Calculations on a Ca atom occupying a Si lattice site (CaSi) in 3C-silicon carbide (charge +1, 3 unpaired electrons, no free-carrier scattering, 1e20 defects/cm³) with HSE06 (partly with r2SCAN force constants) + T-matrix and Boltzmann transport (remark: the same calculation in r2SCAN missed its lab check on dopants that give free carriers; the defect's scattering is probably a little low; leaves out scattering by the defect's spin or reorientation; from a small supercell, whose images affect the defect strongly) yield a mean phonon-defect scattering rate from the force-constant change alone (2 THz) of 18 ns⁻¹, a mean phonon-defect scattering rate from the force-constant change alone (3 THz) of 63 ns⁻¹, a mean phonon-defect scattering rate from the force-constant change alone (4 THz) of 47 ns⁻¹, a mean phonon-defect scattering rate from the force-constant change alone (6 THz) of 76 ns⁻¹, a mean phonon-defect scattering rate from the force-constant change alone (8 THz) of 93 ns⁻¹ and a mean phonon-defect scattering rate from the force-constant change alone (12 THz) of 130 ns⁻¹.